Simulation summary

Within r²SCAN+rVV10//rev-vdW-DF2, AlH3(N(CH3)3) adsorbed on Al-terminated RuAl(100) precovered with 16.7 O per nm² (1.07 nm² cell) (remark: the same calculation in rev-vdW-DF2 missed its lab check on clean surfaces; the surface itself rearranges; the layer rearranges into a lower form than its reference; an adsorbed state may be short-lived; it may split as it lands; the layer has a lower arrangement that the search missed; it binds differently on the clean surface) is found to have a change in adsorption energy relative to the clean surface (positive = weaker binding) of 1.94 eV. Within rev-vdW-DF2, BH2* on Ru(0001) at an acac precoverage of 2.5 nm⁻² (1.59 nm² cell, acac: acetylacetonate) (remark: this method missed its lab check on clean surfaces; the clean surface's cell may differ in width) is found to have a change in adsorption energy relative to the clean surface (positive = weaker binding) of 0.35 eV. Within optB88-vdW//rev-vdW-DF2, Ni(CH2CHCH2)Cp adsorbed on Al/Ni-terminated NiAl(110) precovered with 12.8 Al per nm² (0.94 nm² cell) (remark: the same calculation in rev-vdW-DF2 missed its lab check on clean surfaces; it binds differently on the clean surface) is found to have a change in adsorption energy relative to the clean surface (positive = weaker binding) of -0.18 eV. atomic H on H-precovered Mo(321) (7.8 H/nm²) (1.67 nm² cell) was studied in RPBE//rev-vdW-DF2 (remark: the same calculation in rev-vdW-DF2 missed its lab check on clean surfaces; the clean surface's cell may differ in width), where its change in adsorption energy relative to the clean surface (positive = weaker binding) equals 0.14 eV.